Simulation summary

According to WC, orthorhombic In8AsPSb6 (space group Imm2, no. 44) has an energy of mixing from In4AsSb3 and In4PSb3 in the Amm2 structure of 0.148 meV/atom.